Simulation summary

DFT (PBEsol) predicts that tetragonal LiTiPt2 [P4/mmm] (remark: doubtful) has a mean nearest-neighbour (NN) spacing of 2.636 angstrom.